When Li2O2Pd in Immm is calculated with r2SCAN meta-GGA, the formation energy is -1.50 eV per atom. We ran DFT (PBEsol) on InGaSTe in Pmn21 and found that its formation energy is -0.36 eV per atom. We ran DFT-LDA on Ge2Si in P3m1 (remark: doubtful: it includes the strain energy of another functional's geometry) and found that its formation energy is 0.02 eV per atom. We ran DFT (PBE) on CdO2Sn in Cm and found that its formation energy is -1.12 eV per atom. When Cr3MnGaAl in P4mm is calculated with PET-OMat-S (machine-learned potential), the formation energy is -0.11 eV per atom. We ran DFT (PBE) on Cd4SeTe7Zn4 in Pm and found that its formation energy is -0.47 eV per atom. We ran DFT (PBE) on MoReS2Te2 in Imm2 and found that its formation energy is -0.48 eV per atom. We ran DFT (PBE) on AlBiInSb in R3m and found that its formation energy is -0.05 eV per atom. When Mo3SnTe8 in Pm is calculated with MACE-MPA-0 (machine-learned potential) (remark: doubtful: it includes the strain energy of another functional's geometry), the formation energy is -0.13 eV per atom. We ran r2SCAN meta-GGA on Al3Ga2InP6 in Cm (remark: doubtful: it includes the strain energy of another functional's geometry) and found that its formation energy is -0.60 eV per atom. When a two-dimensional (2D) nanosheet of Ge2P3Si in Cm (1L) is calculated with RPBE+D3 (remark: doubtful: it includes the strain energy of another functional's geometry), the formation energy is 0.00 eV per atom. We ran DFT (PBE) on C2NbSi in R3m (remark: doubtful: it includes the strain energy of another functional's geometry) and found that its formation energy is 0.09 eV per atom.